Calculated properties

RPBE on rescaled r2SCAN geometries gives an additional Br atom in a-TiSi (in one cell, at the highest saddle of the easiest endless path, with nearby atoms Ti 2.40, Ti 2.42, Ti 2.47, Ti 2.68, Ti 3.00 Å away, without zero-point energy) (remark: not checked against measurements; a site's energy may be too low, if the glass itself settled; a saddle's energy may be too low, if the glass itself settled; a most stable site has a host atom moved to another place, and a lower one may have been missed; for H in metallic glasses such barriers are mostly above the measured ones; a learned potential made the glass) a diffusion activation energy E_D of 3.00 eV. LAK ΔSCF on r2SCAN geometries predicts that a Ga atom (with a share of the trapped electrons; neighbours O at 1.87, 1.91 and 1.96 Å; nearest metal Ga at 2.66 Å; 1.73 Å from the defect) at an O vacancy (charge 0; the missing O was bonded to 1 In and 2 Ga; nearest metals Ga at 1.5 Å, Ga at 1.7 Å, In at 2.2 Å, Ga at 3.5 Å and Ga at 3.6 Å) in amorphous In-Ga-O with In:Ga = 1:5 (remark: not checked against measurements; a learned potential made the glass) has a Ga 2p binding energy relative to the average for gallium in the defect-free film of -0.39 eV. DFT (r2SCAN) predicts that one impact of a neutral 5 eV Cl atom on rearranged form of amorphous Si3N4 with NH2 and NH (incident along the normal, aimed at a point 0.1 Å from the highest Si atom, on a line that passes 0.60 Å from H 0.7 Å above the top and 0.66 Å from N at the top, slab at 0 K) (remark: not checked against measurements; one trajectory, not a mean; a learned potential made the glass) has an energy of the relaxed slab containing the Cl, plus the ejecta at rest, minus that of the untouched slab and the free projectile of -1.73 eV. rev-vdW-DF2 predicts that an adlayer of iPr-dad on Al-terminated NiAl(100) (1.49 nm² cell, iPr-dad: 1,4-diisopropyl-1,4-diazabutadiene) (remark: a forced packing, past saturation) has a work function at a coverage of 2.7 per nm² of 3.10 eV and a Bader net charge per adsorbed species (mean) at 2.7/nm² of -1.68 e.